WC run on ZnWF6 [No. 148] finished: electronic density of states near the Fermi level (within about 0.2 eV) = 1.723 states/eV per atom
DFT-HSE06 run on Mn2WCo3Pt3Ni3 [No. 2] finished: heat of formation = -0.35 eV/atom
DFT-HSE06 run on ordered Ba0.5Sr0.5HfO3 [No. 146], sheared by +2.25% between the [0001] and [11-20] axes finished: calculated direct band gap = 6.131 eV
SevenNet-0 (machine-learned potential) run on CdAgBi [No. 186] (remark: without LO-TO splitting) finished: highest-frequency Γ mode without LO–TO splitting = 100 1/cm
HSE06+BSE run on AlB5N6 [P3m1] finished: exciton binding energy (lowest direct state) = 0.779 eV, lowest bright exciton energy = 5.515 eV, n(589 nm) with excitonic effects = 2.145
DFT-r2SCAN run on SrRu2O6 [No. 162] finished: V/N = 13.6 Å³ per atom
DFT-HSE06 run on SrPdMnSiGe [No. 5] (remark: doubtful) finished: V/N = 19.6 Å³ per atom
PET-OMat-S (machine-learned potential) run on CsBaBr3 [No. 62], lattice parameters set to CsPbBr3 values finished: wavenumber of the lowest-lying optical phonon at the Brillouin zone centre (negative if imaginary) = 15.09 1/cm
DFT-PBEsol run on W3Ge2Si4 [No. 21] finished: bulk modulus B0 = 218 GPa
vdW-DF-C09 run on IrNi2MgB [P4/mmm], on the lattice of IrNi2InB finished: calculated Eg = 0.00 eV
SCAN+rVV10 run on In4GaAlAs6 [No. 156] finished: heat of formation = -0.32 eV/atom
DFT-HSE06 run on BaAl2Zn2 [I4/mmm] finished: V/N = 22.6 Å³ per atom
DFT-r2SCAN run on K2HgSiS3Se [No. 8] finished: ρ = 3.763 g/cc, average nearest-neighbor distance ⟨dNN⟩ = 2.455 Å, unit-cell edge length a = 7.869 Å, b-axis length = 7.892 Å, length of lattice vector c = 7.138 Å, lattice parameter β (conventional cell) = 106.3 °
DFT-r2SCAN run on ScTiW4 [No. 216] finished: EPC constant λ = 0.205, electron mean free path (EMFP) at room temperature = 9.634 nm
DFT-PBEsol run on MgAsO3 [No. 148] finished: Debye temperature from elastic wave velocities = 666.1 K
AM05 run on BeZn2CdTe4 [No. 111] finished: mean clamped-ion dielectric constant = 8.471, direction-averaged n(0) = 2.910
DFT-HSE06 run on CaZrP2O8 [No. 164] finished: heat of formation = -2.89 eV/atom
DFT-HSE06 run on Nb6C3N2 [No. 12] finished: calculated Eg = 0.00 eV
optPBE-vdW run on MoZnAl2 [I-4m2] finished: wavenumber of the lowest-lying optical phonon at the Brillouin zone centre (negative if imaginary) = 138.9 1/cm
DFT-PBEsol run on LuCoIrGe2 [I-4m2] finished: ρ = 11.88 g/cc, average nearest-neighbor distance ⟨dNN⟩ = 2.515 Å, unit-cell edge length a = 3.969 Å, length of lattice vector c = 10.14 Å, mean distance between the lutetium site and the 16 closest atoms = 3.141 Å
optB88-vdW run on SrPt3Tl2 [No. 191] finished: heat of formation = -0.36 eV/atom
MACE-MPA-0 (machine-learned potential) run on Sc6Al2O [No. 225] (remark: without LO-TO splitting) finished: highest-frequency Γ mode without LO–TO splitting = 399 1/cm
DFT-PBEsol run on Ca6Se3TeS2 [No. 12] (remark: doubtful) finished: me* = 0.38 m_0
DFT-PBEsol run on Ga4NP2As [No. 25] finished: heat of formation = -0.26 eV/atom
PBEsol+DMFT run on MoGe2 [Fddd] finished: largest long-lived d-shell local moment in the paramagnetic state = 0.090 μ_B, maximum equal-time d-shell moment = 1.736 μ_B, quasiparticle mass enhancement factor m*/mb = 1.067
DFT-HSE06 run on Zr2AuAl3 [No. 166] finished: wavenumber of the lowest-lying optical phonon at the Brillouin zone centre (negative if imaginary) = 93.49 1/cm
DFT-HSE06 run on VFeF6 [No. 148], ε_biax = -1% in the (0001) plane finished: net spin moment = 0.38 μ_B/atom
DFT-PBEsol run on Fr3OBr [No. 194] finished: V/N = 38.6 Å³ per atom
PET-OMAD-S (machine-learned potential) run on chalcopyrite CuBS2, ε_biax = +1.5% in the (100) plane finished: total energy per atom referenced to zero strain = 3.329 meV atom⁻¹, mean in-plane normal stress in the tension-positive convention = 2.585 GPa
DFT-PBEsol run on HfPdCuIn [No. 216] (remark: without LO-TO splitting) finished: highest-frequency Γ mode without LO–TO splitting = 162 1/cm
DFT-PBEsol run on MoFe2Rh [No. 139] finished: heat of formation = 0.02 eV/atom
TPSS run on TiNH [No. 216] finished: calculated Eg = 0.55 eV